Computed values

Formula, Symmetry, Theory, Result
platinum dibismuthide (PtBi2), Pnnm, r2SCAN, shear modulus of elasticity 32 GPa; modulus of elasticity 86 GPa
LaPd2Sb2, P4/nmm, r2SCAN, shear modulus of elasticity 24 GPa; modulus of elasticity 66 GPa
Cs4Mg2MoP4, P-42m, r2SCAN, atomic volume 32.0 Å3/atom
Na2FeO3, Cmc21, r2SCAN, ρ 2.98 g/cm^3; E_coh per atom 4.18 eV atom⁻¹
HfCoSn, P-62m, r2SCAN, net magnetization 0.00 μB per atom
BaSrZr2O6, P4/mmm, HSE06, calculated smallest direct gap 5.12 eV
CeZn2, Imma, PBE, formation energy per atom -0.29 eV atom⁻¹
Li2Mn5O11, C2/m, r2SCAN+U, net magnetization 0.00 μB per atom